Calculated properties

Compound; Space group; System; Functional; Remark; Result
orthorhombic AgSnSbS4; No. 74; -; r2SCAN + SOC; The undoped crystal's own electrons and holes change the coefficient by 10 μV/K or more up to 10²⁰ per cm³ at 300 K, up to 10²⁰ at 600 K and up to 10²¹ at 900 K, and the second set's often at heavier doping and lower temperature too. Those values, of which some even have their sign reversed, hang on the gap, and on giving electrons and holes the same relaxation time. r2SCAN usually makes a gap too narrow. HSE06 gives these bands a gap of 0.43 eV; "undoped Seebeck coefficient (300 K) -56 μV/K; undoped Seebeck coefficient (600 K) -61 μV/K; undoped Seebeck coefficient (900 K) -65 μV/K"
orthorhombic Sr2LaTa3O11; No. 71; free holes; r2SCAN + SOC; -; "Seebeck coefficient at 600 K (doping 1e+18 per cm³) 732 μV/K; Seebeck coefficient at 600 K (doping 1e+19 per cm³) 534 μV/K; Seebeck coefficient at 600 K (doping 1e+20 per cm³) 337 μV/K; Seebeck coefficient at 600 K (doping 1e+21 per cm³) 155 μV/K"
orthorhombic BaCaO2; No. 62; -; r²SCAN; -; "nearest neighbours (Ca–O) 2.29 Å; nearest neighbours (Ba–O) 2.73 Å"
monoclinic Sc3AsTe3; No. 11; -; r2SCAN+rVV10; -; energy of formation -1.44 eV/atom
ZrNb2C2; Immm; -; r²SCAN; without LO-TO splitting; top optical phonon 613 cm-1
monoclinic La2CuSnO6; No. 11; evaluated at temperature T = 300 K; r²SCAN; -; "cubic forces at classical thermal displacements percent of harmonic 17; four phonon percent of heat carrying phonons scattering 5; tunnelling percent of conductivity 21"
monoclinic ZnNiScO4; No. 15; evaluated at temperature T = 600 K; r2SCAN+U; -; "frequency below which heat is carried (50%) 67 cm-1; frequency below which heat is carried (90%) 200 cm-1"
orthorhombic Ag3NbSe2S2; No. 35; -; r2SCAN+rVV10; -; "rms displacement at 298 K (Ag, a) 0.182 Å; rms displacement at 298 K (Ag, b) 0.183 Å; rms displacement at 298 K (Ag, c) 0.184 Å; rms displacement at 298 K (Nb, a) 0.108 Å; rms displacement at 298 K (Nb, b) 0.107 Å; rms displacement at 298 K (Nb, c) 0.109 Å"
rhombohedral Ge3As2Se6; No. 166; -; r2SCAN+rVV10; -; "nearest neighbours (As–Se) 2.63 Å; nearest neighbours (Ge–Se) 2.75 Å"
tetragonal CaYbH2Cl2; No. 99; -; r²SCAN; -; isochoric specific heat at 298 K 0.370 J/(g K)
monoclinic Bi14O20(SO4); No. 8; -; r²SCAN; -; energy of formation -1.34 eV/atom
CaZnTi2O6; C2/c; -; r²SCAN; -; "mean phonon frequency (Ca) 200 cm-1; mean phonon frequency (Zn) 181 cm-1; mean phonon frequency (Ti) 362 cm-1; mean phonon frequency (O) 429 cm-1"